DFT results

At the r²SCAN level, Mo6RuAlC4 (space group P-6m2) shows a crystallographic density Dx of 8.533 g/cm^3, a ⟨dNN⟩ of 2.218 Å, a lattice parameter along the a axis of 3.018 Å, a cell parameter along the c axis of 18.54 Å and an average distance from the Mo site to its first coordination shell of 2.136 Å.
At the r²SCAN level, LaCo5Al2 (space group I4/mmm) shows a crystallographic density Dx of 7.538 g/cm^3, a ⟨dNN⟩ of 2.515 Å, a lattice parameter along the a axis of 4.088 Å, a cell parameter along the c axis of 12.85 Å and an average distance from the Co site to its first coordination shell of 2.722 Å.
In experiments on unstrained PtSb2 (geversite, Pa-3), the density is 10.91 g/cm³ (from X-ray cell). At the r²SCAN level, pyrite-type PtSb2 (space group Pa-3) (-0.75% biaxial strain in the (001) plane) shows a crystallographic density Dx of 10.71 g/cm^3, a ⟨dNN⟩ of 2.683 Å, a shortest Sb nearest-neighbour distance of 2.683 Å, a largest Sb–ligand distance in the first coordination shell of 2.798 Å and an out-of-plane strain ε⊥ for the (001) orientation of 0.342 %.
At the r²SCAN level, Ga3AsSb2 (space group Imm2, orthorhombic) shows a crystallographic density Dx of 5.470 g/cm^3, a ⟨dNN⟩ of 2.527 Å, a lattice parameter along the a axis of 4.234 Å, a unit cell dimension b of 12.68 Å, a cell parameter along the c axis of 5.967 Å and a ⟨dNN⟩ (Ga site, 4-fold coordination) of 2.590 Å.
According to r²SCAN, Hf3NbC4 (space group P4/mmm, tetragonal) has a crystallographic density Dx of 11.56 g/cm^3, a ⟨dNN⟩ of 2.273 Å, a lattice parameter along the a axis of 3.254 Å, a cell parameter along the c axis of 9.178 Å and a ⟨dNN⟩ (Nb site, 6-fold coordination) of 2.283 Å.
According to r²SCAN, AgHgSc2Au4Si4 (space group Imm2, orthorhombic) has a crystallographic density Dx of 9.949 g/cm^3, a ⟨dNN⟩ of 2.618 Å, a lattice parameter along the a axis of 4.255 Å, a unit cell dimension b of 13.77 Å, a cell parameter along the c axis of 7.401 Å and a mean separation ⟨d⟩ between mercury and its 14 closest neighbors of 3.167 Å.
At the r²SCAN level, LaSc3Se4O4 (space group C2, monoclinic) shows a crystallographic density Dx of 5.335 g/cm^3, a ⟨dNN⟩ of 2.222 Å, a lattice parameter along the a axis of 5.684 Å, a unit cell dimension b of 12.52 Å, a cell parameter along the c axis of 5.719 Å and a β (conventional cell) of 90.29 deg.
At the r²SCAN+rVV10 level, Pd2Se2IBr3 (space group Pm) shows a crystallographic density Dx of 6.054 g/cm^3, a ⟨dNN⟩ of 2.591 Å, a lattice parameter along the a axis of 6.621 Å, a unit cell dimension b of 3.704 Å, a cell parameter along the c axis of 8.867 Å and a β (conventional cell) of 111.5 deg.